Calculated properties

Calculations on PdSeF6 in R-3 with r²SCAN yield a ⟨V_Bader⟩(Pd) of 15.0 Å3, a ⟨V_Bader⟩(Se) of 9.4 Å3 and a ⟨V_Bader⟩(F) of 14.5 Å3. Calculations on Tl3CaNi2F9 in P-3m1 with r2SCAN+U yield a ⟨V_Bader⟩(Tl) of 25.3 Å3, a ⟨V_Bader⟩(Ca) of 11.1 Å3, a ⟨V_Bader⟩(Ni) of 8.7 Å3 and a ⟨V_Bader⟩(F) of 13.1 Å3. Calculations on Ir7Zn in Fm-3m with r²SCAN yield a ⟨V_Bader⟩(Ir) of 14.8 Å3 and a ⟨V_Bader⟩(Zn) of 9.1 Å3. Calculations on Pd4PtBi in C2/m with r²SCAN yield a ⟨V_Bader⟩(Pd) of 15.7 Å3, a ⟨V_Bader⟩(Pt) of 18.2 Å3 and a ⟨V_Bader⟩(Bi) of 17.7 Å3. Calculations on Cs2NaCuCl6 in Fm-3m with r2SCAN+rVV10 yield a ⟨V_Bader⟩(Cs) of 34.9 Å3, a ⟨V_Bader⟩(Na) of 8.9 Å3, a ⟨V_Bader⟩(Cu) of 9.4 Å3 and a ⟨V_Bader⟩(Cl) of 29.4 Å3. With r²SCAN, we obtain for Ni14IrSn in Amm2 a ⟨V_Bader⟩(Ni) of 11.0 Å3, a ⟨V_Bader⟩(Ir) of 16.4 Å3 and a ⟨V_Bader⟩(Sn) of 13.3 Å3. Calculations on YAg(IO3)4 in Cc with r2SCAN+rVV10 yield a ⟨V_Bader⟩(Ag) of 17.9 Å3, a ⟨V_Bader⟩(Y) of 12.3 Å3, a ⟨V_Bader⟩(I) of 16.1 Å3 and a ⟨V_Bader⟩(O) of 14.5 Å3. With r²SCAN, we obtain for ScAg4In in F-43m a ⟨V_Bader⟩(Sc) of 13.2 Å3, a ⟨V_Bader⟩(Ag) of 19.4 Å3 and a ⟨V_Bader⟩(In) of 24.3 Å3. With r2SCAN+U, we obtain for Ra2CmMoO6 in I4/mmm a ⟨V_Bader⟩(Ra) of 25.9 Å3, an average Bader volume of Cm of 16.3 Å3, a ⟨V_Bader⟩(Mo) of 9.3 Å3 and a ⟨V_Bader⟩(O) of 13.7 Å3. Calculations on CsTlGeSe2S in P-1 with r2SCAN+rVV10 yield a ⟨V_Bader⟩(Cs) of 38.0 Å3, a ⟨V_Bader⟩(Tl) of 33.0 Å3, a ⟨V_Bader⟩(Ge) of 14.5 Å3, a ⟨V_Bader⟩(Se) of 38.0 Å3 and a ⟨V_Bader⟩(S) of 31.3 Å3. With r²SCAN, we obtain for Sc3Zn2Ga in P4/mmm a ⟨V_Bader⟩(Sc) of 12.3 Å3, a ⟨V_Bader⟩(Zn) of 24.1 Å3 and a ⟨V_Bader⟩(Ga) of 26.0 Å3. Calculations on IrTeSe2 in P1 with r²SCAN yield a ⟨V_Bader⟩(Ir) of 19.7 Å3, a ⟨V_Bader⟩(Te) of 28.3 Å3 and a ⟨V_Bader⟩(Se) of 25.1 Å3.